CsBr (cesium bromide) [P63/mmc, hexagonal] by PBEsol => E − E_rocksalt 46.10 meV per atom
PdPtGeSi [Pm], at 2.5 GPa by PET-OMAD-S (machine-learned potential) => mean atomic volume 15.1 Å^3/atom
elpasolite Cs2LiYCl6, +1% uniaxial strain along [110] by r2SCAN => conduction-band effective mass 1.42 m_e
Ni2InSb [Immm], at 4 GPa by PET-OMat-S (machine-learned potential) (remark: without LO-TO splitting) => ω_max(Γ) 156 cm-1